We ran the Bethe-Salpeter equation (on r2SCAN's bands, from G0W0's gap) on SrOsO5 [P21/c] (gap: G0W0) and found that its computed photon energy of the first bright exciton (counted from G0W0's gap) is 2.56 eV.